Computed values

## Zn23BeS23 (P1)
LDA results
shear modulus: 35 GPa
Young's modulus: 90 GPa

## Th3Pd2Ge4 (C2/m)
r²SCAN results
shear modulus: 56 GPa
Young's modulus: 145 GPa

## tetragonal PbNd4Te3 (#139)
r²SCAN+rVV10 results
shear modulus: 33 GPa
Young's modulus: 84 GPa

## TiNbC2 (R-3m)
r²SCAN results
shear modulus: 210 GPa
Young's modulus: 507 GPa

## trigonal Pt8GeB3 (#164)
r²SCAN results
shear modulus: 52 GPa
Young's modulus: 143 GPa

## tetragonal CuMnTeO6 (#102)
r²SCAN+U results
shear modulus: 73 GPa
Young's modulus: 195 GPa

## orthorhombic CsGa2RuO6 (#63)
r²SCAN+rVV10 results
shear modulus: 29 GPa
Young's modulus: 76 GPa

## trigonal Li5Ta6Se12 (#162)
r²SCAN results
shear modulus: 48 GPa
Young's modulus: 116 GPa

## orthorhombic Ti5B2O3 (#65)
r²SCAN results
shear modulus: 107 GPa
Young's modulus: 275 GPa

## orthorhombic Ac3GeS2 (#71)
r²SCAN results
shear modulus: 38 GPa
Young's modulus: 95 GPa

## monoclinic Cs2Hg3C22 (#10)
r²SCAN results
shear modulus: 60 GPa
Young's modulus: 147 GPa

## spinel ZnCr2S4 (#227)
r²SCAN results
shear modulus: 47 GPa
Young's modulus: 121 GPa

## tetragonal KNaSr3Ir8Si8 (#107)
r²SCAN+rVV10 results
shear modulus: 46 GPa
Young's modulus: 115 GPa

## monoclinic YNiO3 perovskite
r²SCAN+U results
shear modulus: 88 GPa
Young's modulus: 229 GPa

## Tb2Ge2O7 (C2/m)
r²SCAN results
shear modulus: 49 GPa
Young's modulus: 131 GPa

## hexagonal RbNbSe2 (#194)
r²SCAN+rVV10 results
shear modulus: 41 GPa
Young's modulus: 102 GPa

## V2O5 (Pnnm)
r²SCAN results
shear modulus: 31 GPa
Young's modulus: 77 GPa

## CoNi3Sb4 (Pmma)
r²SCAN results
shear modulus: 62 GPa
Young's modulus: 158 GPa

## cubic La3Bi5O12 (#217)
r²SCAN+U results
shear modulus: 35 GPa
Young's modulus: 87 GPa

## Sr2ScTaO6 (P21/c)
r²SCAN results
shear modulus: 91 GPa
Young's modulus: 231 GPa

## tetragonal MnReO5 (#82)
r²SCAN results
shear modulus: 20 GPa
Young's modulus: 45 GPa

## orthorhombic Ti7S8 (#38)
PBEsol results
shear modulus: 89 GPa
Young's modulus: 214 GPa

## orthorhombic La2RuCu2 (#63)
r²SCAN results
shear modulus: 18 GPa
Young's modulus: 49 GPa

## orthorhombic LaPt4Hg (#65)
r²SCAN results
shear modulus: 51 GPa
Young's modulus: 137 GPa